According to r2SCAN, monoclinic Cu$_{2}$GaSeS$_{2}$ (Cc) has a shortest Cu–S bond length of 2.24 angstrom, a shortest Ga–S bond length of 2.28 angstrom and a shortest Cu–Se bond length of 2.37 angstrom.
At the r2SCAN level, orthorhombic ZrCo$_{6}$Zn$_{6}$ (Immm) shows a plasma energy of 3.21 eV, a square root of the mean-square Fermi velocity of 3.71 ×10⁵ m/s, a product of resistivity and mean free path of 19.6 ×10⁻¹⁶ Ω m², a min. plasma freq. of 2.98 eV, a Drude plasma energy (maximum over directions) of 3.43 eV and a resistivity–mean free path product along the best axis of 18.2 ×10⁻¹⁶ Ω m².
At the r2SCAN level, orthorhombic Mg$_{4}$CoIn (Immm) shows a ρλ product along the least favorable axis of 52.1 ×10⁻¹⁶ Ω m².
According to r2SCAN shifted to the HSE06 gap, LiN2HO6 (C2/c) has an energy at which direct absorption first reaches 1 per micrometre of 5.43 eV, a calculated absorption onset relative to the band gap of 0.23 eV, an energy at which direct absorption first reaches 10 per micrometre of 6.08 eV, an optical absorption coefficient for vertical transitions at a wavelength of 589 nm of 0.00 per μm and a limiting efficiency of a 0.5-micrometre-thick solar cell based on the direct absorption spectrum of 0.0 %.